DFT results

## carbon substituting for oxygen near the interface of amorphous SiO2 on amorphous InGaZnO4, model 2, distance from interface 1 into the amorphous InGaZnO4: 2.0 Å
TASK results
remark: one site in one model; shallow levels aren't counted; includes a wider rearrangement of the stack
thermodynamically stable charge state with EF at the valence band maximum of amorphous InGaZnO4: 4 e
equilibrium charge state at EF = EC in a-InGaZnO4: 0.00 e

## GaAs:Si (F-43m, [Si] = 1.4×10²¹ cm⁻³, 6.25% of the Ga sublattice), periodically doped with neutral impurities, r2SCAN cell parameters from before doping, excluding SOC
TASK on r2SCAN geometries results
remark: the same calculation in HSE06 missed its lab check
calculated carrier-induced bandgap shift at matched electron density (undoped host, uniform neutralising background): -0.020 eV

## aqueous conversion of [Fe(C2HO4)(H2O)5]²⁺ (octahedral, sextet, ligand bound by 1 carboxyl O, protonated at carboxyl O) to [Fe(C2HO4)(H2O)4]²⁺ (octahedral, sextet, ligand bound by 2 carboxyl O, protonated at carboxyl O), balanced by liquid water; ligand, in any protonation state: oxalate
r2SCAN-D4/SMD//B3LYP-D4 with no outer waters results
remark: not checked against measurements
standard ΔG at 25 °C: -4.5 kJ mol⁻¹

## a-InGaZnO4 (low density, 5.53 g/cc), Ga atom (bonded to 4 O at 1.82 to 1.88 Å), quenched, defect-free, sample ID 4
LAK on r2SCAN geometries results
remark: such values missed their lab check; a learned potential made the glass
⁷¹Ga quadrupole coupling C_Q (eQV_zz/h): 25.5 MHz

## Σ41 (540)[001] symmetric tilt grain boundary in bcc Mo
GGA-PBEsol results
remark: the same calculation in r2SCAN missed its lab check
interfacial energy of the grain boundary: 1.420 J/m2

## alpha-SnO in P4/nmm, Cu_i center
DD-RSH-CAM results
remark: a lower state may be missing; this method missed its lab check
maximum stable charge state, q_max: 1 e
lower end of the stable charge-state range: 0.00 e

## monoclinic Hf0.5Zr0.5O2, space group P21/c, doped with aluminum (6.25% of cation sites) and containing 1.56% compensating oxygen vacancies, Hf15Zr15Al2O63 SQS supercell, one configuration, matched to the polar phase's (001) plane at +1% biaxial strain, own lowest-energy orientation
r2SCAN+rVV10 results
remark: not checked against measurements
one third of the trace of the static dielectric tensor at fixed strain: 17.8
static out-of-plane κ at fixed strain, long and twofold axes in the film plane: 20.6
average high-frequency dielectric constant ε∞: 4.60
lowest principal clamped static permittivity ε^S: 15.0
intermediate principal static dielectric constant at constant strain: 17.7
greatest principal value of the static relative permittivity tensor at zero strain change: 20.7

## TiCl4/AlN(0001) with NH2 and NH3 on the top-layer Al atoms in a 3:1 ratio, intact molecule, surface coverage 1.00 nm^-2
r2SCAN+rVV10 results
remark: the slab has an unscreened polarization field
minimum non-bonding separation of adsorbate Cl from surface H: 2.76 Å
largest Ti-Cl bond length change upon adsorption: 0.011 Å

## clean (0001) facet of Ru, tricarbonyl(trimethylenemethane)ruthenium adsorbed on a full inhibitor layer of acetic acid (bound by AcOH → C2H3O2* + ½ H2; 7.6 per nm²), less one molecule per cell,, 1.57 nm² of surface per supercell
r2SCAN+rVV10 results
remark: not checked against measurements; the inhibitors move aside, over an unknown barrier
ΔE_ads for the molecularly adsorbed state (negative = stable): -0.47 eV

## CH3CH* + O* -> CH3C* + OH* on Co (0001)
harmonic transition-state theory on RPBE//rev-vdW-DF2 results
log10 of the forward rate constant in s⁻¹ at 200 °C, per site at unit coverages: 2.1
log10 of the forward rate constant in s⁻¹ at 300 °C, per site at unit coverages: 4.1
log10 of the forward rate constant in s⁻¹ at 400 °C, per site at unit coverages: 5.5
log10 of the site-normalized backward rate constant in s⁻¹ at unit coverages, 300 °C: 1.1

## second transition state in the aqueous cleavage of the Si-Si bond of Si(SiH3)3-SiH3 (a cluster model of silicon) by water, 3 further explicit waters, in pure water, direct path with no adduct; at this point: 2 H transfers
B3LYP-D4/C-PCM results
Si–Si(leaving group) distance: 3.981 Å
modulus of the imaginary frequency ωi: 757 cm^-1

## amorphous SiO2 with 4.1 OH per nm², reaction O-H* + Hf(OiPr)4 → O-Hf(OiPr)3* + iPrOH (Hf(OiPr)4 = tetraisopropoxohafnium) at a full inhibitor layer of bis(dimethylamino)dimethylsilane (bound by SiMe2(NMe2)2 + H* → SiC4H12N* + C2H7N; 2.1 per nm²), 1.45 nm² cell, gas at 10 Pa
transition-state theory on rev-vdW-DF2//r2SCAN+rVV10 results
remark: not checked against measurements; an unconfirmed saddle; one patch of a glass that a learned potential made; the slab has a lower form; with estimated vibrations
Arrhenius activation energy for reaction from the adsorbed state (250 °C): 0.99 eV
log10(k/s⁻¹) from the adsorbed state at 250 °C: 3.6
log10 of the reverse rate constant in s⁻¹ at 250 °C: 7.0
decadic logarithm of the reaction probability per incident molecule at 250 °C: -10.1

## initially unpassivated, dimerized germanium (100) in the buckled p(2×2) structure, after adsorbing 6.3 nitrogen atoms per nm², reaction 1/2 N2(g) → N(surface), periodic surface cell, 1.28 nm² in area
HSE06//r2SCAN+rVV10 results
remark: r2SCAN+rVV10 missed its lab check on metals; a rebuilt layer, which a real surface needn't reach
mean energy of reaction for building up this coverage from zero: 0.32 eV
interval-averaged reaction energy (coverage from 3.1/nm² to the current coverage): 0.32 eV

## the gas-phase protolysis MoO2Br2 + HCl → MoO2BrCl + HBr
ωB97X-D3(BJ) results
entropy of the singlet transition state relative to the separated reactants at 298 K and 1 bar: -145.5 J/(mol K)
ZPE(TS) − ΣZPE(isolated reactants) for the singlet path: -3.4 kJ mol⁻¹

## (111)-oriented silicon in which every top surface atom carries one H atom, etch step (*Si)GeCl3 + HCl(g) → *SiH + GeCl4(g) (HCl breaking the last Ge-Si back bond), simulation box with 1.15 nm² in-plane area
transition-state theory on HSE06-D3(BJ)//r2SCAN+rVV10 with a CCSD(T) cluster correction results
remark: r2SCAN+rVV10 missed its lab check on barriers
log10 of the reaction rate per free site in s⁻¹ from the gas phase at 1 Torr and 25 °C: -40.1
log10 of the reaction rate per free site in s⁻¹ from the gas phase at 1 Torr and 250 °C: -21.6
log10 of the reaction rate per free site in s⁻¹ from the gas phase at 1 Torr and 600 °C: -11.6
log10 of the elementary-step rate constant in s⁻¹ from the adsorbed state at T = 25 °C: -34.4
log10 of the elementary-step rate constant in s⁻¹ from the adsorbed state at T = 250 °C: -14.6

## adsorbed cyclo[CCHCHCHCH] on the Si-terminated NiSi2(111) surface
optB88-vdW//rev-vdW-DF2 results
remark: the same calculation in rev-vdW-DF2 missed its lab check
E_f (vs. CH4(g), H2(g)): 5.52 eV

## amorphous In-Ga-Zn-O (In:Ga:Zn = 1:2:1), O atom (bonded to 2 In, 1 Ga and 1 Zn at 1.91 to 2.49 Å), quenched, defect-free, sample ID 4
LAK on r2SCAN geometries results
remark: such values missed their lab check; a learned potential made the glass; the sign means little, as η is near 1
¹⁷O NMR quadrupolar coupling parameter C_Q: -2.88 MHz

## gaseous IrBr(CO)3⁺, doublet, cation of: bromotricarbonyliridium
ωB97X-D3(BJ) results
minimum stockholder (Hirshfeld) spin population summed over C and O of one carbonyl ligand: 0.00
maximum Hirshfeld spin on an individual carbonyl ligand: 0.04

## BH2 on Rh(111) with 7.0 preadsorbed Cl atoms per nm², slab area 1.01 × 10⁻¹⁴ cm² per cell
RPBE//rev-vdW-DF2 results
remark: the same calculation in rev-vdW-DF2 missed its lab check on clean surfaces
E_f (vs. BH3(g), H2(g)): -0.91 eV
change in adsorbate binding energy from the clean surface (positive = weakened, negative = strengthened): 0.92 eV

## hydroxylated monoclinic HfO2(-111), with 2.3 terminal OH and 2.3 bridging OH per nm², O atom (in C13H17HfO; bonded to C and Hf, and to Hf of the surface) of the adsorbed product of the step O-H* + Hf(MeCp)2Me(OMe) → O-Hf(MeCp)2(OMe)* + CH4, coverage 0.76 per nm²
HSE06 ΔSCF on r2SCAN+rVV10 geometries results
remark: its lab check passed, but had no case like this; the product may have lower forms
O 1s core-level binding energy (CLBE, from the surface's pre-adsorption vacuum level, aligned to one measured peak): 536.87 eV
O 1s chemical shift referenced to the substrate's own O 1s line: 1.68 eV

## the aqueous cleavage of the Si-O bond of Si(CH3)(OH)2-OSiH3 (a cluster model of a low-k organosilicate) by H3PO4, 3 further explicit waters, etchant at 1 mol/L, associative path
ωB97M-V/SMD//B3LYP-D4 results
remark: this method missed its lab check
gas-phase electronic contribution to the activation free energy at 25 °C: -39.8 kJ mol⁻¹
continuum solvation contribution to the Gibbs energy of activation at 25 °C: 60.3 kJ mol⁻¹
contribution of the zero-point energy change to the free energy of activation at 25 °C: 4.7 kJ mol⁻¹
thermal correction to ΔH‡ at 25 °C (ZPE not included): -4.6 kJ mol⁻¹
entropic barrier −TΔS‡ at 25 °C: 64.7 kJ mol⁻¹

## reaction cyclo[CCH2CHCHCHCHCHCH]* → CH2CCHCHCHCHCHCH* on Al-terminated θ-CuAl2(001)
optB88-vdW//rev-vdW-DF2 results
remark: not checked against measurements
reaction energy relative to isolated adsorbed species, without coadsorbate interactions: -0.76 eV

## dissociative ionization of gas-phase SbHF by electron impact to give SbF⁺ + H + 2e⁻
PBE0-D3(BJ)//ωB97X-D3(BJ) results
remark: not checked against measurements
thermochemical threshold at 0 K: 11.16 eV

## a-InZnO (In:Zn = 5:1), In atom (bonded to 6 O; 3.35 Å from the defect) at an O vacancy holding one H (charge +1; as H on metal; the missing O was bonded to 4 In; nearest metals In at 2.2 Å, In at 2.3 Å, In at 2.5 Å, In at 2.7 Å and Zn at 2.9 Å)
r²SCAN results
remark: not checked against measurements; a learned potential made the glass; without the cell's charged background, about 0.2 eV higher per unit of positive charge; with the core hole its sign may differ
In 1s binding energy shift without final-state effects, relative to the In average in the defect-free film: -0.07 eV
initial-state indium 1s core-electron binding energy minus that of the same atom without the defect: -0.07 eV

## gaseous AlH2(OH), name: dihydrido(hydroxo)aluminium
ωB97M-V without VV10//ωB97X-D3(BJ) results
total dipole moment: 1.21 D

## polar Pca2₁ phase of Hf0.5Zr0.5O2 with 3.12 cat.% Ta and N on 1.56% of anion sites, zero stress, single Zr16Hf15TaO63N SQS, lowest-energy unconstrained switching path found, 32 f.u. reversed
GGA-PBEsol results
remark: not checked against measurements
polarisation switching barrier: 54.7 meV per formula unit

## HfO2 (polar orthorhombic Pca2₁) doped with Ca on 6.25% of the cation sublattice and charge-balanced by vacancies on 3.12% of O sites, (001) film, biaxial strain ε = -2%, one quasi-random cation arrangement in a Hf30Ca2O62 cell
r2SCAN+rVV10 results
average AIM (Bader) charge of Ca: 1.58 e
average AIM (Bader) charge of Hf: 2.72 e
average AIM (Bader) charge of O: -1.37 e

## dimerized Si0.5Ge0.5(100)-2×1 with one H adsorbed at each end of every dimer, reaction Si-H* + AlMe3 → Si-AlMe2* + CH4 (ligand exchange on a hydrogen-ended surface), slab model with a 1.22 nm² lateral cell
rev-vdW-DF2//r2SCAN+rVV10 results
remark: not checked against measurements; one random arrangement of the alloy
activation barrier from the adsorbed state: 0.89 eV
ΔETS with reactants at infinite separation as reference: 0.42 eV
reverse barrier from the adsorbed products: 1.30 eV
energetic span of the reaction path, desorption included (largest rise from any state to a later one): 0.89 eV

## exchange reaction CuI(g) + Si2H6(g) → CuH(g) + SiH3SiH2I(g)
ωB97M-V//ωB97X-D3(BJ) results
remark: not checked against measurements
heat of reaction ΔH at 298 K: 84.3 kJ mol⁻¹
reaction Gibbs energy ΔrG at 100 °C and 1 bar: 82.2 kJ mol⁻¹
reaction Gibbs energy ΔrG at 200 °C and 1 bar: 81.8 kJ mol⁻¹
reaction Gibbs energy ΔrG at 300 °C and 1 bar: 81.4 kJ mol⁻¹
reaction Gibbs energy ΔrG at 400 °C and 1 bar: 81.0 kJ mol⁻¹

## the reaction CHC(CH)NCH* → CHCCH* + HCN* on Si-terminated CoSi2(111)
optB88-vdW//rev-vdW-DF2 results
remark: the same calculation in rev-vdW-DF2 missed its lab check
reaction barrier measured from the adsorbed reactant: 0.95 eV

## single Cu adatom at a close-packed step on Cu(100) with Mg in every other edge site
r2SCAN+rVV10 results
remark: the adatom is metastable, as it's lower once it enters or rearranges the surface; the added element's arrangement is assumed
nearest-neighbor Cu distance at the step foot: 2.37 Å
Bader charge at the step's foot: -0.09 e
absolute value of the Hirshfeld magnetic moment at the step's foot: 0.00 Bohr magnetons

## amorphous In-Ga-Zn-O (In:Ga:Zn = 10:1:1), O atom (bonded to 3 In and 1 Zn; 3.34 Å from the defect) at interstitial H (charge -1; as H on metal; nearest metals In at 1.8 Å, In at 2.1 Å, In at 2.9 Å, In at 2.9 Å and In at 3.2 Å)
r²SCAN results
remark: such values missed their lab check; a learned potential made the glass; usually not the lowest form at this charge
¹⁷O NMR quadrupolar coupling parameter C_Q: 3.46 MHz
asymmetry parameter η of the electric field gradient tensor: 0.60